Simulation summary

formula  space group  functional  electron effective mass [m_e]
w-BN  P63mc  DFT-LDA  0.41